Calculated properties

Rh(CH$_2$CHCH$_2$)$_3$* → Rh(CH$_2$CHCH$_2$)$_2$* + CH$_2$CHCH$_2$* on NH-precovered Rh(211) (7.9 NH/nm²), periodic surface cell of 1.78 square nanometres by rev-vdW-DF2 -> stretched Rh-C bond length in the TS geometry (bond breaking) 2.23 angstrom, imaginary frequency of the transition state (magnitude, rigid slab) 159 1/cm, Bader charge on the adsorbate in the transition state (net) -0.43 e, ZPE(TS) − ZPE(reactant state) -0.03 eV